GGA-PBEsol gives Nb5Au in Cmmm a cell volume per atom of 17.3 Å3/atom.
DFT-LDA predicts that ScTiSnN(10-10) surface in P6<sub>3</sub>mc (thickness t = 13.7 Å) has an electronic density of states near the Fermi level (within about 0.2 eV) of 0.672 states/eV per atom.
HSE predicts that BeZnS<sub>2</sub> in Pmn2<sub>1</sub> has a computed band-gap energy of 3.89 eV.
HSE gives a neutral Li interstitial in Li2VF6 in P42/mnm (36-atom cell, from the pure elements) (remark: doubtful: it includes the strain energy of another functional's geometry) a defect formation enthalpy ΔH<sub>f</sub> of -2.63 eV.
r²SCAN gives NaTlO<sub>2</sub>(101) surface in I4<sub>1</sub>/amd (thickness t = 4.3 Å) an electron affinity χ of 3.14 eV.
GGA-PBEsol gives S substituting for O in Ba2YSnO6 in Fm-3m (1 in 18) an electronic density of states near the Fermi level (within about 0.4 eV) of 0.473 states/eV per atom.
r²SCAN gives Al substituting for Sn in AgCu4Sn in F-43m (1 in 4) a substitutional energy of -0.29 eV.
mBJ predicts that ordered Mg<sub>2</sub>AgIn<sub>0.5</sub>Ga<sub>0.5</sub>S<sub>4</sub> in Amm2 has an effective mass of electrons of 0.33 m_e.
vdW-DF2 predicts that MgCdIn4O8 in R3m has a computed largest spacing between adjacent energy levels near the Fermi level of 0.615 eV and a computed E<sub>gap</sub> (HOMO-LUMO) of 0.615 eV.
r²SCAN+D3(BJ) predicts that substitutional zinc on the gallium site (Zn<sub>Ga</sub>) in a sheet of GaBNP (1 of 8 replaced) (remark: doubtful: the moment doesn't fit the electron count, so bands are partly filled on this k-mesh) has a net spin magnetic moment per cell of 0.778 μB and a maximum local spin moment of 0.126 μB.
GGA-PBEsol gives FePdNi<sub>3</sub> in P-1 a total magnetic moment per atom of 1.00 μ_B/atom.
HSE06+D3(BJ) predicts that a sheet of NbMo<sub>2</sub>SSe<sub>5</sub> in Cm (1-layer slab) has an electronic density of states near the Fermi level (within about 0.2 eV) of 0.263 states/eV per atom.
EV93 predicts that substitutional indium on the molybdenum site (In<sub>Mo</sub>) in MoIr<sub>3</sub> in P6<sub>3</sub>/mmc (25% In doping) has an electronic density of states near the Fermi level (within about 0.4 eV) of 0.555 states/eV per atom.
GGA-PBEsol gives SrIr<sub>2</sub>SnSb in P4/nmm a computed band-gap energy of 0.00 eV.
HSE predicts that the (010) surface of TiWO5 in Cm (3.8 Å film) has an electron affinity χ of 3.61 eV.
r²SCAN+rVV10 predicts that ordered MgHfSb<sub>0.5</sub>As<sub>0.5</sub> in Cmcm (remark: doubtful: it includes the strain energy of another functional's geometry) has a ΔH<sub>mix</sub> relative to MgHfSb (I4/mmm) and MgHfAs (I4/mmm) of 21.52 meV per atom.
r²SCAN predicts that Al<sub>2</sub>B<sub>6</sub>P<sub>2</sub>Sb<sub>5</sub>As in Cm has an E<sub>form</sub> of 0.26 eV atom⁻¹.
r²SCAN predicts that BaMnRhAs2 in I-4m2 has a total magnetic moment per atom of 0.57 μ_B/atom.
HSE predicts that neutral antisite scandium on the indium sublattice (Sc<sub>In</sub>) in ordered Sc<sub>0.4</sub>In<sub>0.4</sub>Ga<sub>0.2</sub>N in R-3m (30-atom supercell) has a computed largest spacing between adjacent energy levels near the Fermi level of 2.918 eV and a computed E<sub>gap</sub> (HOMO-LUMO) of 2.918 eV.
vdW-DF-cx gives a neutral missing titanium atom (v<sub>Ti</sub>) in Ti<sub>4</sub>RhBi<sub>2</sub> in C2/c (28-atom supercell, elemental reference states) (remark: doubtful: it includes the strain energy of another functional's geometry) a defect formation enthalpy ΔH<sub>f</sub> of 1.94 eV.
HSE12s gives substitutional chlorine on the sulfur site (Cl<sub>S</sub>) in ordered Hf<sub>2</sub>Se<sub>0.5</sub>S<sub>0.5</sub> in P-6m2 (1 of 4 replaced) an electronic density of states near the Fermi level (within about 0.4 eV) of 0.480 states/eV per atom.
HISS predicts that a (110) film of Pb3SnSe4 (about 12 Å thick ({100} on the underlying cubic axes)) has a computed band-gap energy of 1.28 eV.
r²SCAN+D3(BJ)-ATM gives neutral interstitial oxygen (O<sub>i</sub>) in Y<sub>2</sub>ZrN<sub>3</sub> in I4/mmm (30-atom supercell, elemental reference states) a defect formation enthalpy ΔH<sub>f</sub> of -1.60 eV.
r²SCAN predicts that BaSrNCl in R3m has a computed minimum direct band gap of 1.824 eV.
mTASK gives FrAgS in Cmcm a hole eff. mass (directional harmonic avg.) of 1.372 m_e.
HSE predicts that a neutral As-on-Ge antisite in Y6Ge2As3Se in P-1 (36-atom cell, from the pure elements) (remark: doubtful: it includes the strain energy of another functional's geometry) has a defect formation enthalpy ΔH<sub>f</sub> of -2.15 eV.
PET-MAD-S 1.6 (machine-learned potential) gives ordered Cs<sub>0.5</sub>Rb<sub>0.5</sub>BrF in I4mm a bulk modulus K of 21 GPa.
HSE gives ZrAg<sub>2</sub>In(110) surface in P4mm (thickness t = 6.8 Å) an electron work function of 4.09 eV.
SCAN gives a neutral missing cadmium atom (v<sub>Cd</sub>) (site 3 of 3) in CsLiCd<sub>3</sub>O<sub>4</sub> in Cm (27-atom supercell) a net spin magnetic moment per cell of 2 μB and a maximum local spin moment of 0.267 μB.
WC predicts that neutral antisite titanium on the rhodium sublattice (Ti<sub>Rh</sub>) in TiRhP in P31m (27-atom supercell) has an electronic density of states near the Fermi level (within about 0.4 eV) of 0.683 states/eV per atom.
r²SCAN predicts that substitutional titanium on the palladium site (Ti<sub>Pd</sub>) in pyrite-type palladium dinitride in Pa-3 (1 of 16 replaced) has a computed E<sub>gap</sub> (HOMO-LUMO) of 0.000 eV.
r²SCAN+D3(BJ) predicts that a sheet of NpSe3 in P21/m (2 layers) has a total magnetic moment per atom of 0.75 μ_B/atom.